{"compound": "InLaMgSr", "space_group": "F-43m", "system": "(110) slab, t_film = 11.2 Å", "method": "DFT (r2SCAN)", "density of states within about 0.2 eV of the Fermi level [states/eV per atom]": 0.797}
{"compound": "AgNbS4Ta", "space_group": "P3m1", "method": "MS-PBEl", "density of states within about 0.2 eV of the Fermi level [states/eV per atom]": 0.392}
{"compound": "Mo2GaB", "space_group": "P63/mmc", "system": "(11-20) surface, 7.7 Å film", "method": "DFT (r2SCAN)", "density of states within about 0.2 eV of the Fermi level [states/eV per atom]": 0.596}
{"compound": "Ir3Pt", "space_group": "I4/mmm", "system": "(100) slab, t_film = 3.8 Å", "method": "DFT (r2SCAN)", "density of states within about 0.2 eV of the Fermi level [states/eV per atom]": 1.747}
{"compound": "Hf4ScZn5", "space_group": "P4/mmm", "system": "(110) slab, t_film = 6.9 Å", "method": "r2SCAN+SOC", "density of states within about 0.2 eV of the Fermi level [states/eV per atom]": 0.925}
{"compound": "In2MgSc3", "space_group": "P4/mmm", "method": "r2SCAN+rVV10", "density of states within about 0.2 eV of the Fermi level [states/eV per atom]": 0.676}
{"compound": "B2 RuV", "system": "(110) slab, t_film = 4.2 Å", "method": "SOGGA", "density of states within about 0.2 eV of the Fermi level [states/eV per atom]": 1.147}
{"compound": "NNbZr", "space_group": "P4/nmm", "system": "(100) slab, t_film = 6.6 Å", "method": "r2SCAN+rVV10", "density of states within about 0.2 eV of the Fermi level [states/eV per atom]": 0.703}
{"compound": "HfNTa", "space_group": "P4/nmm", "system": "(100) slab, t_film = 6.5 Å", "method": "DFT (r2SCAN)", "density of states within about 0.2 eV of the Fermi level [states/eV per atom]": 0.644}
{"compound": "BaPd2InGe", "space_group": "P4/nmm", "system": "(100) surface, 6.7 Å film", "method": "HSEsol", "density of states within about 0.2 eV of the Fermi level [states/eV per atom]": 0.434}
{"compound": "ZrRhCuSi2", "space_group": "I-4m2", "method": "r2SCAN+SOC", "density of states within about 0.2 eV of the Fermi level [states/eV per atom]": 0.469}
{"compound": "AgMg2Y3", "space_group": "P4/mmm", "system": "(110) slab, t_film = 10.4 Å", "method": "BLYP", "density of states within about 0.2 eV of the Fermi level [states/eV per atom]": 1.194}